Simulation summary

the gas-phase reaction AlH2(NEtMe) → AlH + HNEtMe / CCSD(T)//PBE0-D3(BJ) (remark: not checked against measurements) / molar enthalpy of reaction, Δ_rH_m, at 298 K 208.8 kJ/mol